GaN, point defect Ta$_{\mathrm{Ga}}$, energetically preferred configuration in each charge state by HSEsol (remark: not checked against measurements) -> relaxation volume for q = +1, E$_{F}$ at the VBM 5.9 Å3, relaxation volume of the defect with charge +1, electron chemical potential at the CBM 11.7 Å3, gradient of formation energy against tensile biaxial strain, (001) plane, charge +1, p-type limit (E$_{F}$ at VBM) -193 meV/%, lowest slope of formation energy vs. tensile strain among defect orientations, uniaxial stress along [100], charge +1, Fermi level at the valence band maximum -85 meV/%, formation energy change per unit tensile strain under [100] uniaxial stress, highest value over orientations, q = +1, E$_{F}$ at the valence band maximum -55 meV/%
Pca2₁ HfO$_{2}$ with Al on 12.5% and Nb on 12.5% of the cation sites, zero pressure, single Hf$_{24}$Al$_{4}$Nb$_{4}$O$_{64}$ SQS realization, uniform (no nucleation or domain walls) switching through the tetragonal phase by r2SCAN+rVV10 (remark: the tetragonal structure is distorted) -> transition-state volume per cation 33.10 Å3, calculated VBM–CBM gap (at the transition state) 3.55 eV
c-In$_{2}$O$_{3}$, point defect La$_{\mathrm{In}}$, Wyckoff 24d, CN = 6 (O), d$_{avg}$ = 2.19 Å by DFT-r2SCAN -> nearest-neighbour La–O distance, charge state +2 2.32 Å, displacement of La from the lattice site in charge state +2 0.20 Å, nearest-neighbour La–O distance, charge state +1 2.25 Å, displacement of La from the lattice site in charge state +1 0.05 Å, nearest-neighbour La–O distance, charge state 0 2.30 Å, displacement of La from the lattice site in charge state 0 0.04 Å
HfNiP (space group #62), geometry optimized at the r²SCAN level, axis convention b < a < c by HSE06 + Boltzmann transport with a constant mean free path (remark: the same calculation in r2SCAN missed its lab check; a component's sign depends on the scattering that is assumed) -> ordinary Hall effect (OHE) coefficient in a weak a-axis magnetic field at 295 K (negative for electrons) 1.76 ×10⁻¹⁰ m³/C, normal Hall coefficient at 295 K (low field along b, negative for n-type conduction) 2.08 ×10⁻¹⁰ m³/C, 295 K low-field ordinary Hall coefficient (B along c, electrons negative, holes positive) 5.22 ×10⁻¹⁰ m³/C, ordinary Hall effect (OHE) coefficient averaged over orientations at 295 K (weak field, negative for electrons) 3.02 ×10⁻¹⁰ m³/C